Calculated properties

Within DFT-r2SCAN, Sc4PS3 in Pm-3m, No. 221 is found to have a states at the Fermi level per eV per atom of its element (Sc 3d) of 0.77, a states at the Fermi level per eV per atom of its element (P 3p) of 0.089 and a states at the Fermi level per eV per atom of its element (S 3p) of 0.058.
Within DFT-r2SCAN, Mg8RuPt2 in Immm is found to have a states at Fermi level with spin-orbit coupling of 0.40 per eV per atom and a cohesive energy with spin-orbit coupling of 3.14 eV/atom.
Within r²SCAN shifted to the HSE06 gap, Na5EuNbP4 in Cc, No. 9 is found to have a refractive index at 589 nm (at 18° from a) of 2.67, a refractive index at 589 nm (along b) of 2.69 and a refractive index at 589 nm (at 17° from c) of 3.00.
V2W4Mo in P1 was studied in DFT-r2SCAN, where its elastic constant (C44) equals 124 GPa, its elastic constant (C55) equals 109 GPa, its elastic constant (C66) equals 120 GPa, its elastic constant (C14) equals 3.6 GPa, its elastic constant (C15) equals -9.8 GPa and its elastic constant (C16) equals -26.8 GPa.
Within DFT-r2SCAN, Hf2V2Ru in I4/mmm, No. 139 is found to have a states at the Fermi level per eV per atom of its element (Hf 5d) of 0.33, a states at the Fermi level per eV per atom of its element (V 3d) of 0.70 and a states at the Fermi level per eV per atom of its element (Ru 4d) of 0.21.
Within DFT-r2SCAN, LaScGe2O7 in C2 is found to have a hydrostatic bulk modulus of 115 GPa.
Within DFT-r2SCAN, La2Pd5Zn4 in Fmmm, No. 69 is found to have a width of hyperbolic range of 0.00 eV and a mean interband ε2 from 800 to 2500 nm of 40.
SrGaSbO5 in C2/c, No. 15 was studied in r²SCAN shifted to the HSE06 gap, where its refractive index at 589 nm (at 28° from c) equals 1.83, its refractive index at 589 nm (at 52° from a) equals 1.84 and its refractive index at 589 nm (along b) equals 1.86.
Tl2SrCl4 in P4_122, No. 91 was studied in r²SCAN+rVV10, where its field gradient Vzz (Sr) equals 3.60 ×10²¹ V/m², its field gradient's asymmetry (Sr) equals 0.85, its quadrupole coupling size (Sr) equals 26.5 MHz and its highest NQR line (Sr) equals 4.15 MHz.
Cs2MgNp2Se6 in C2/m, No. 12 was studied in r²SCAN+rVV10, where its volume equals 33.8 Å³/atom.
niobium tetrabromide in C2/m, No. 12 was studied in r²SCAN+SOC, where its valence spin splitting equals 0.00 meV, its valence spin splitting coefficient α equals 0.00 eV Å, its conduction spin splitting equals 0.00 meV and its conduction spin splitting coefficient α equals 0.00 eV Å.
Mn5Te8 in C2/m, No. 12 was studied in r²SCAN+rVV10, where its nearest neighbours (Mn–Te) equals 2.71 Å.